Simulation summary

[GFN1-xTB (tight binding)] CuPt-ordered AlInP2: max. Γ phonon freq. (computed cell) = 372.7 1/cm
[PBEsol] zinc-blende CdTe (space group F-43m), (110) surface, 11.4 Å film: EA = 3.9 eV; vs measured: CdTe (zinc blende, F-43m): electron affinity 4.3 eV